First-principles data

| Compound | Symmetry | Functional | Result |
|---|---|---|---|
| BaCr2AsO10 | P-1 | DFT-r2SCAN | average Bader charge of Ba 1.74 e; average Bader charge of Cr 2.20 e; average Bader charge of As 2.82 e; average Bader charge of O -0.90 e |
| MoPdPt | Pmmm, no. 47 | DFT-r2SCAN | dip position in the reflection spectrum 630 nm; reflectance at the dip 59 % |
| MgAg3Au | Cmcm, no. 63 | DFT-r2SCAN | Bader volume averaged over Mg sites 5.9 Å^3; Bader volume averaged over Ag sites 18.7 Å^3; Bader volume averaged over Au sites 24.5 Å^3 |
| Rb2KAmCl6 | R-3m | r2SCAN+rVV10 | Am magnetic moment 5.71 μB |
| SrFeRhP2 | I-4m2, no. 119 | DFT-r2SCAN | volume scaling exponent of the magnetic moment 1.12; bulk modulus 73.1 GPa |
| Mg2RuAl3 | P63/mmc, no. 194 | DFT-r2SCAN | ruthenium 4d occupation number per atom 7.9; EF-referenced center of mass of the occupied Ru 4d partial DOS -2.18 eV; aluminum 3p occupation number per atom 2.6; EF-referenced center of mass of the occupied Al 3p partial DOS -3.62 eV |
| Ag14AuAs | Amm2 | DFT-r2SCAN | silver 4d occupation number per atom 9.9; EF-referenced center of mass of the occupied Ag 4d partial DOS -4.72 eV; gold 5d occupation number per atom 9.8; EF-referenced center of mass of the occupied Au 5d partial DOS -4.40 eV; arsenic 4s occupation number per atom 1.9; EF-referenced center of mass of the occupied As 4s partial DOS -10.83 eV |
| C14H10O4N2 | P-1, no. 2 | r2SCAN+rVV10 | energy separation ΔE to the next valence band 0.26 eV |
| Fe2TiCl8 | C2/m, no. 12 | r2SCAN+U+rVV10 | distance between the nearest iron and chlorine atoms 2.18 Å; distance between the nearest titanium and chlorine atoms 2.35 Å |
| EuTi(BO3)2 | R-3, no. 148 | DFT-r2SCAN | hole effective mass in the ab plane 28 m_0; hole effective mass along c 26 m_0 |
| Ba2Au3Ga4Ge | P-4m2, no. 115 | DFT-r2SCAN | magnitude of the Ge quadrupole coupling constant 59.8 MHz; maximum germanium nuclear quadrupole resonance (NQR) frequency 9.97 MHz |
| ScHf5Zr6 | Cmmm, no. 65 | DFT-r2SCAN | interband imaginary permittivity ε″ at 0.5 eV 46; interband imaginary permittivity ε″ at 0.75 eV 36; interband imaginary permittivity ε″ at 1 eV 36; interband imaginary permittivity ε″ at 1.25 eV 30; interband imaginary permittivity ε″ at 1.5 eV 24; interband imaginary permittivity ε″ at 2 eV 15 |
| Ba4Zn4Al | P42/n, no. 86 | DFT-r2SCAN | atomic volume 33 Å^3/atom |
| Ca4NF5 | Immm, no. 71 | DFT-r2SCAN | n-type DOS effective mass 0.56 m_0; effective DOS Nc (T = 300 K) 1e+19 per cm³; energy offset of the second conduction band from the first 0.76 eV; hole mass 3.2 m_0; m*_DOS,h 6.3 m_0; effective density of states in the valence band at 300 K 4e+20 per cm³ |
| ZrCoSn | P-62m, no. 189 | DFT-r2SCAN | largest on-site spin moment (sphere-integrated) 1.33 μB; average spin splitting in the highest 1 eV of occupied states 0.009 eV; mean spin-splitting energy over the first 1 eV of the unoccupied bands 0.012 eV; maximum spin polarisation of the current 0.0 %; altermagnetic stabilisation energy, min E_other − min EAM 30 meV per magnetic atom |
| TaRuGa | P-62m | DFT-r2SCAN | CIELAB lightness 81; redness (a*) -3; CIE 1976 b* coordinate 3; CIE 1976 a,b chroma 4 |
| MgCoPdO4 | Imma, no. 74 | r2SCAN+U | energy above the hull (EAH) 70 meV atom⁻¹; theoretical density 5.43 g/cm^3 |
| Mg2Sn9O13 | C2/m, no. 12 | DFT-r2SCAN | elastic stiffness constant C44 38.1 GPa; elastic stiffness constant C55 47.2 GPa; elastic stiffness constant C66 28.7 GPa; elastic stiffness constant C15 -36.5 GPa; elastic stiffness constant C25 -8.2 GPa; elastic stiffness constant C35 -13.7 GPa |
| LiBaGaSb2 | I-4m2, no. 119 | r2SCAN+rVV10 | Bader volume averaged over Li sites 3.7 Å^3; Bader volume averaged over Ba sites 29.2 Å^3; Bader volume averaged over Ga sites 21.6 Å^3; Bader volume averaged over Sb sites 41.7 Å^3 |
| ZnAl2GeN4 | I-42m, no. 121 | DFT-r2SCAN | electron effective mass in the ab plane 0.26 m_0; electron effective mass along c 0.33 m_0 |
| Tl3Ca2CeSe6 | C2/m, no. 12 | r2SCAN+rVV10 | volume-normalised absorption cross-section of a small spherical particle in water over 400–700 nm 9.6 μm²/μm³; volume-normalised absorption cross-section of a small spherical particle in water over 700–1350 nm 6.4 μm²/μm³ |
| Rb2NaZrOF5 | I4mm | r2SCAN shifted to the HSE06 gap | optical absorption edge at 1 μm⁻¹ (direct transitions only) 6.99 eV; theoretical blueshift of the absorption onset from the bandgap 0.06 eV; optical absorption edge at 10 μm⁻¹ (direct transitions only) 7.82 eV; direct contribution to the absorption coefficient at 589 nm 0.00 per μm; maximum theoretical PV efficiency for a 0.5-micrometer-thick absorber (direct absorption only) 0.0 % |
| C20H36Cl2CuN12O8 | P-1, no. 2 | r2SCAN+rVV10 | Bader volume averaged over Cu sites 10.8 Å^3; Bader volume averaged over C sites 8.6 Å^3; Bader volume averaged over O sites 17.0 Å^3; Bader volume averaged over N sites 13.1 Å^3; Bader volume averaged over H sites 5.6 Å^3; Bader volume averaged over Cl sites 5.5 Å^3 |
| AgBi2SnS5 | Cmc21, no. 36 | r2SCAN+rVV10 | distance between the nearest silver and sulfur atoms 2.44 Å; distance between the nearest tin and sulfur atoms 2.55 Å; distance between the nearest bismuth and sulfur atoms 2.66 Å |
| SrGeSeO6 | P-31c, no. 163 | DFT-r2SCAN | n-type DOS effective mass 0.61 m_0; effective DOS Nc (T = 300 K) 1.2e+19 per cm³; energy offset of the second conduction band from the first 0.38 eV; hole mass 8.8 m_0; m*_DOS,h 18 m_0; effective density of states in the valence band at 300 K 1.9e+21 per cm³ |
| Mn3FeSi4 | R3, no. 146 | DFT-r2SCAN | Js 0.91 T; spin polarization at the Fermi level -53 % |
| C13H10Br2N2O | C2/c, no. 15 | r2SCAN+rVV10 | average Bader charge of C 0.19 e; average Bader charge of H 0.16 e; average Bader charge of O -1.29 e; average Bader charge of N -1.33 e; average Bader charge of Br -0.09 e |
| RhCu3Al4 | P4/mmm, no. 123 | DFT-r2SCAN | distance between the nearest copper and aluminum atoms 2.55 Å; distance between the nearest rhodium and aluminum atoms 2.56 Å |
| MnCo | Imma, no. 74 | DFT-r2SCAN | free-carrier plasma energy without interband screening 5.17 eV; lowest principal unscreened plasma frequency 5.02 eV; lowest plasmon energy 15.37 eV; solar absorptance of an opaque sample 44 %; visible transmittance T_vis at a film thickness of 10 nm 26 %; spectral extent of optical hyperbolicity 0.00 eV |
| Fr2Mg3H8 | C2/m, no. 12 | DFT-r2SCAN | b-axis hole mass mh,b 0.78 m_0; hole eff. mass (22° from [10−1]) 2.4 m_0; hole eff. mass (29° from [101]) 3.3 m_0 |
| MgHfIrPt | F-43m, no. 216 | DFT-r2SCAN | CIELAB lightness 71; redness (a*) 15; CIE 1976 b* coordinate 11; CIE 1976 a,b chroma 18 |
| PdSnS | Pca21, no. 29 | DFT-r2SCAN | ΔEf -0.5 eV/atom |